Crystal & System & Functional & Remark & Result \\
\hline
bare Co(0001) slab & surface Co atom (bonded to 9 Co, and to Al of the adsorbate; level with the adsorbate-free surface's top heavy atom; one of 3 alike) beside reacted AlMeCl2 (split into CH3Al (on Co) and 2 × Cl (on Co)), adsorbate coverage of 1.19 per nm² & r2SCAN ΔSCF on r2SCAN+rVV10 geometries & its lab check passed, but had no case like this; other products may be lower; about the mean of a spin-split line & Co 2p3/2 binding energy shift relative to the substrate peak -0.03 eV; initial-state contribution to the Co 2p3/2 core-level shift relative to the substrate peak -0.11 eV; screening component of the substrate-referenced cobalt 2p3/2 binding-energy shift 0.08 eV \\
bare CoSi2(111) slab whose topmost trilayer is Si–Co–Si & surface Co atom (bonded to 7 Si, and to Ti of the adsorbate; 0.5 Å below the adsorbate-free surface's top heavy atom) beside intact adsorbed TiBr4, adsorbate coverage of 0.91 per nm² & RPBE ΔSCF on r2SCAN+rVV10 geometries & its lab check passed, but had no case like this; partly dissociated, with a bond stretched by over 18%; at best metastable, as a reacted form is lower & Co 2p3/2 binding energy shift relative to the substrate peak 0.26 eV \\
α-Al2O3 (0001) (hydroxylated, bridging OH: 15.3 nm⁻²) & Co atom (in C5H5Co; bonded to 5 C, and to 3 O of the surface) of the adsorbed product of the step O-H* + CoCp2 → O-Co(C5H5)* + CpH, adsorbate coverage of 0.73 per nm² & PBEsol ΔSCF on r2SCAN+rVV10 geometries & not checked against measurements; the program warned about the relaxation's electronic state; the product may have lower forms; less sure, as electrons probably drifted into a level that the hole pulls down; about the mean of a spin-split line; functionals disagree widely; less sure for a transition metal in a compound & core-level Co 2p3/2 binding-energy shift relative to Co bonded to 7 C in gaseous CoCp(CO)2 -2.87 eV \\